Simulation summary

crystal	symmetry	system	method	remark	result
Hf2Pt3Pd	P4mm	(110) surface, 9.7 Å film	HSE06 hybrid DFT	doubtful	density of states within about 0.2 eV of the Fermi level 0.222 states/eV per atom
ZrFeBr6	C2/m	tellurium replacing bromine (site 2 of 2), on 1 of 24 sublattice sites	TASK	doubtful: the run may have ended in a false, metastable or unconverged electronic or spin state	largest spin moment on one atom 3.790 μB
WRh5	P-62m	neutral Rh-on-W antisite, 36-atom cell	DFT (PBEsol)	-	density of states within about 0.4 eV of the Fermi level 1.099 states/eV per atom
PtRhScMg	P-42m	-	HSE06 hybrid DFT	-	calculated band gap 0.00 eV
Al3CuAg3(110) slab	I4mm	film 8.4 angstroms in thickness	r²SCAN+rVV10	doubtful: the k-mesh, or the interpolation on it, may be too coarse	work function 4.53 eV
Sn2In2Mg5	-	(001)-oriented slab, thickness t ≈ 12 Å (ordered-cell indices), Al substitution at the outermost In sites	r2SCAN meta-GGA	-	work function 3.78 eV
Ca6AgGa5	Cmmm	-	DFT-LDA	doubtful: it includes the strain energy of another functional's geometry	energy of formation -0.46 eV per atom
AuTi3H3	Pm-3n	neutral carbon interstitial, 28-atom supercell, elemental reference states	PET-MAD-S 1.6 (machine-learned potential)	-	defect formation energy 1.25 eV
HfTi5C3	C2/m	neutral C vacancy (site 2 of 4), 36-atom cell	r2SCAN meta-GGA	-	mean outward shift of the defect site's first shell of neighbours 0.004 Å; largest shift of a host atom 0.066 Å
GaZn3Ag4Ba2	C222	platinum replacing silver (site 1 of 3), on 1 of 12 sublattice sites	r²SCAN+SOC	-	density of states within about 0.4 eV of the Fermi level 0.471 states/eV per atom
GaPt2La2Ge5	Amm2	-	SevenNet-l3i5 (machine-learned potential)	-	transverse speed of sound in a polycrystal 1.502 km/s; elastic Debye temperature 184.5 K
Ti4TaAl2C3	R3m	S substituting for C (site 3 of 3), 1 in 12	r2SCAN meta-GGA	-	substitution energy -0.07 eV
Au2Tm(001) slab	I4/mmm	film 4.5 angstroms in thickness	r2SCAN meta-GGA	-	net moment 0.50 μB per atom
Mn2Sr2OSe2F2	I4/mmm	arsenic replacing selenium, on 1 of 8 sublattice sites	DFT (PBEsol)	doubtful	net spin moment of the cell 0.000 μB; largest spin moment on one atom 3.692 μB
Nb3TeCl7	P-3m1	freestanding sheet, 2-layer slab	HSE06+D3(BJ)	doubtful: the result may have an error that comes from the set-up or the analysis	mean electron mass 2.10 electron masses
ZnLaPS	R-3m	neutral zinc vacancy, 32-atom supercell	DFT (PBEsol)	doubtful	net spin moment of the cell 0.000 μB; largest spin moment on one atom 0.000 μB
MnPdTe2	R3m	Bi substituting for Te (next to 3 Mn and 1 Pd), 1 in 14	DFT-LDA	doubtful: it includes the strain energy of another functional's geometry	substitution energy 0.86 eV
Ag3In	I4/mmm	(100) surface, 8.3 Å film	DFT-LDA	doubtful	density of states within about 0.2 eV of the Fermi level 0.314 states/eV per atom
Cs2GeF2Cl4(100) slab	I4/mmm	film 7.0 angstroms in thickness	HSEsol+SOC	-	calculated band gap 4.95 eV
Hf6CN5(010) slab	Cmmm	film 13.6 angstroms in thickness	r²SCAN+rVV10+SOC	-	work function 2.22 eV
ordered Li3Ba2Ta0.5Nb0.5N4	C2	-	DFT (PBEsol)	doubtful	mean electron mass 1.01 electron masses
ordered Sn0.4Ge0.6Se0.2Te0.8	Imm2	-	DFT-LDA	doubtful: it includes the strain energy of another functional's geometry	energy of formation -0.18 eV per atom
Zr2Pd3NiAl2	P3m1	-	MACE-MPA-0 (machine-learned potential)	without LO-TO splitting	top optical phonon 317 cm⁻¹
Pd3Ca2Sb(10-10) slab	P6_3/mmc	film 14.5 angstroms in thickness	TASK	-	density of states within about 0.2 eV of the Fermi level 0.445 states/eV per atom